{"compound": "Fe4Pd3Ni", "space_group": "C2/m", "system": "(010) surface, 6.8 Å film", "method": "r2SCAN+rVV10", "remark": "doubtful: it includes the strain energy of another functional's geometry", "surface energy γ [J/m^2]": 2.36}
{"compound": "ZnTiO3 (010) surface", "space_group": "Cmc21", "system": "20.5 Å film", "method": "SevenNet-l3i5 (machine-learned potential)", "surface energy γ [J/m^2]": 0.34}
{"compound": "Sc6RuP2", "space_group": "P-62m", "system": "(10-10) surface, 6.2 Å film", "method": "DFT (LDA)", "remark": "doubtful: it includes the strain energy of another functional's geometry", "surface energy γ [J/m^2]": 1.35}
{"compound": "BaCaPb (101) surface", "space_group": "P4/nmm", "system": "17.8 Å film", "method": "DFT-r2SCAN", "surface energy γ [J/m^2]": 0.83}
{"compound": "MgZnS2 (010) surface", "space_group": "Pnma", "system": "9.1 Å film", "method": "DFT-r2SCAN", "surface energy γ [J/m^2]": 0.72}
{"compound": "MnFe4 (010) surface", "space_group": "Fmmm", "system": "7.8 Å film", "method": "MACE-MPA-0 (machine-learned potential)", "surface energy γ [J/m^2]": 2.43}
{"compound": "Hg3ZnSe2Te2 (11-20) surface", "space_group": "R3m", "system": "4.4 Å film", "method": "GAM", "remark": "doubtful: it includes the strain energy of another functional's geometry", "surface energy γ [J/m^2]": 0.02}
{"compound": "RbWCl6 (11-20) surface", "space_group": "R-3m", "system": "9.5 Å film", "method": "DFT-HSE06", "remark": "doubtful: it includes the strain energy of another functional's geometry", "surface energy γ [J/m^2]": 0.01}
{"compound": "InGaSSe (100) surface", "space_group": "Pmn21", "system": "11.7 Å film", "method": "DFT-r2SCAN", "surface energy γ [J/m^2]": 0.55}
{"compound": "NaScGe2O6", "space_group": "C2/c", "system": "(001) surface, 5.3 Å film", "method": "DFT-PBEsol", "surface energy γ [J/m^2]": 1.13}
{"compound": "MnAuO3 (100) surface", "space_group": "P21/m", "system": "4.4 Å film", "method": "HISS", "remark": "not the ground state; doubtful: it includes the strain energy of another functional's geometry", "surface energy γ [J/m^2]": 0.68}
{"compound": "Pd8GaTe2 (001) surface", "space_group": "P-1", "system": "12.7 Å film", "method": "DFT-r2SCAN", "remark": "doubtful: the cells may differ in a second way, such as a distortion that only some of them made, so their differences needn't come from the stated change", "surface energy γ [J/m^2]": 0.81}
{"compound": "Ca4La", "space_group": "R-3m", "system": "(11-20) surface, 3.8 Å film", "method": "DFT-HSE06", "remark": "doubtful: it includes the strain energy of another functional's geometry", "surface energy γ [J/m^2]": 0.61}
{"compound": "SrSn2Te3 (010) surface", "space_group": "C2/m", "system": "6.8 Å film", "method": "PET-OMAD-S (machine-learned potential)", "surface energy γ [J/m^2]": 0.58}
{"compound": "EuRh2Ge2", "space_group": "I4/mmm", "system": "(100) surface, 8.2 Å film", "method": "MACE-MPA-0 (machine-learned potential)", "surface energy γ [J/m^2]": 1.21}
{"compound": "LuYO4", "space_group": "Cm", "system": "(010) surface, 7.3 Å film", "method": "r2SCAN+D3(BJ)-ATM", "surface energy γ [J/m^2]": 1.65}
{"compound": "BaIrRhSi2 (100) surface", "space_group": "I-4m2", "system": "4.1 Å film", "method": "DFT-r2SCAN", "surface energy γ [J/m^2]": 1.45}
{"compound": "IrAlF6 (10-10) surface", "space_group": "R-3", "system": "7.1 Å film", "method": "vdW-DF2", "remark": "doubtful: it includes the strain energy of another functional's geometry", "surface energy γ [J/m^2]": 1.21}
{"compound": "NdCoAsO (101) surface", "space_group": "P4/nmm", "system": "3.5 Å film", "method": "PBEsol+SOC", "surface energy γ [J/m^2]": 1.13}
{"compound": "K2CuCoH6 (11-20) surface", "space_group": "P-3m1", "system": "11.1 Å film", "method": "DFT (LDA)", "remark": "doubtful: it includes the strain energy of another functional's geometry", "surface energy γ [J/m^2]": 0.44}
{"compound": "NbMoAl6 (010) surface", "space_group": "C2/m", "system": "5.8 Å film", "method": "DFT-r2SCAN", "surface energy γ [J/m^2]": 2.02}
{"compound": "Nb2CuC MAX phase (11-20) surface", "system": "6.2 Å film", "method": "DFT-r2SCAN", "surface energy γ [J/m^2]": 2.25}
{"compound": "In2GaAs3 (110) surface", "space_group": "C2221", "system": "17.0 Å film", "method": "DFT-r2SCAN", "remark": "doubtful: it includes the strain energy of another functional's geometry", "surface energy γ [J/m^2]": 0.91}
{"compound": "K2Ti2O5 (010) surface", "space_group": "C2/m", "system": "5.7 Å film", "method": "r2SCAN+D3(BJ)-ATM", "remark": "doubtful: it includes the strain energy of another functional's geometry", "surface energy γ [J/m^2]": 0.78}
{"compound": "Zn2Ge3O8 (100) surface", "space_group": "C2/m", "system": "4.8 Å film", "method": "DFT-PBEsol", "surface energy γ [J/m^2]": 0.52}
{"compound": "Rh6NiAl5", "space_group": "Cmmm", "system": "(010) surface, 12.6 Å film", "method": "DFT-HSE06", "remark": "doubtful: it includes the strain energy of another functional's geometry", "surface energy γ [J/m^2]": 2.27}
{"compound": "U2RuC2", "space_group": "I4/mmm", "system": "(001) surface, 6.2 Å film", "method": "DFT (LDA)", "surface energy γ [J/m^2]": 2.39}
{"compound": "TiNbFe4 (10-10) surface", "space_group": "P-3m1", "system": "12.1 Å film", "method": "SevenNet-0 (machine-learned potential)", "surface energy γ [J/m^2]": 2.02}
{"compound": "Mg3PtPd2 (101) surface", "space_group": "P4/mmm", "system": "11.5 Å film", "method": "DFT-PBEsol", "surface energy γ [J/m^2]": 1.65}
{"compound": "Ti6CO2", "space_group": "Pnnm", "system": "(001) surface, 17.8 Å film", "method": "DFT-r2SCAN", "surface energy γ [J/m^2]": 2.04}
{"compound": "Y2AgSe (110) surface", "space_group": "Cmcm", "system": "7.8 Å film", "method": "HSEsol", "remark": "doubtful: it includes the strain energy of another functional's geometry", "surface energy γ [J/m^2]": 1.25}
{"compound": "Ir3Al4", "space_group": "R-3m", "system": "(0001) surface, 6.7 Å film", "method": "DFT-PBEsol", "surface energy γ [J/m^2]": 1.73}